Crystal & Space group & System & experimental value & Theory & Calculated band gap [eV] \\
\hline
Nb$_{2}$CrMn & #225 & - & - & HISS & 0.0 \\
Rh$_{2}$NiSb & #139 & - & - & PBEsol+DMFT & 0.0 \\
BaZn$_{4}$Ge$_{2}$Si & #123 & - & - & HSE06 & 0.0 \\
HfTiNbPd & P4mm & - & - & HISS+SOC & 0.0 \\
Sr$_{2}$TlInBr$_{5}$Cl & #1 & - & - & evGW0@r²SCAN & 5.7 \\
BaCaAs2 & P-6m2 & - & - & LDA & 0.0 \\
SrTa$_{2}$S$_{4}$O$_{2}$ & #5 & - & - & HSE06 & 2.8 \\
HfTaB$_{4}$ & #191 & - & - & AM05 & 0.0 \\
In2Al2N3As & C2 & on the lattice of In2Al2N3P & - & GW (G0W0@HSE06) & 1.2 \\
ordered Mg$_{0.5}$Zn$_{0.5}$O & #115 & - & Mg0.5Zn0.5O (alloy): band gap 4.5 eV (film, metastable solid solution) & B3LYP & 4.1 \\
Ga$_{5}$N$_{4}$As & #119 & on the lattice of Al5N4As & - & GGA-PBEsol & 0.0 \\
HfZrGa & P4/nmm & - & - & HSEsol & 0.0 \\
NaSrAlH$_{6}$ & #216 & - & - & r²SCANh & 3.8 \\
MnSc$_{2}$S$_{2}$Se$_{2}$ & #1 & - & - & r²SCAN & 1.9 \\
ordered V$_{2}$Se$_{0.25}$S$_{0.75}$ & #107 & - & - & HSE06+D3(BJ) & 0.0 \\
HgBe$_{7}$S$_{5}$Se$_{3}$ & #156 & - & - & GGA-PBEsol & 1.2 \\
fergusonite lutetium orthotantalate & #15 & -1.5% uniaxial strain along [001], other dimensions held & - & HSE06 & 5.7 \\
Sc$_{4}$Te$_{3}$SeS$_{3}$ & #5 & - & - & r²SCAN & 1.2 \\
ordered SnS$_{1.5}$Se$_{0.5}$ & #46 & - & - & HISS & 1.9 \\
MgMo$_{2}$O$_{4}$ & #227 & at 6 GPa & - & HSE06 & 0.0 \\
SrW$_{2}$O$_{6}$ & #12 & -1.5% biaxial strain in the (001) plane & - & HISS+SOC & 3.1 \\
HfZrPtSe6 & P3m1 & -1% biaxial strain in the (0001) plane & - & optPBE-vdW & 0.2 \\
Co$_{3}$PtN & #221 & - & - & PBEsol+DMFT & 0.0 \\
LaTiTaO$_{6}$ & #163 & - & - & DD-r²SCANH & 6.0 \\
Mo$_{4}$V$_{2}$C$_{3}$ & #157 & - & - & HSE06 & 0.0 \\
Zn2F3I & Cm & - & - & r²SCAN+rVV10 & 3.4 \\
SbGa$_{3}$N$_{3}$As & #8 & - & - & HSE06 & 0.8 \\
Sc$_{3}$Pt$_{2}$Zn & #123 & - & - & vdW-DF-C09 & 0.0 \\
Pd2Cl5F3 & Cm & -2.4% biaxial strain in the (001) plane & - & MS0 & 0.7 \\
SrPbTi$_{2}$O$_{6}$ & #25 & on the lattice of CaPbTi2O6 & Pb0.5Sr0.5TiO3 (alloy): optical gap 3.55 eV (film) & HSE06 & 3.9 \\
WPt$_{3}$ & #194 & - & - & r²SCAN & 0.0 \\
WIr & #65 & - & - & HISS+SOC & 0.0 \\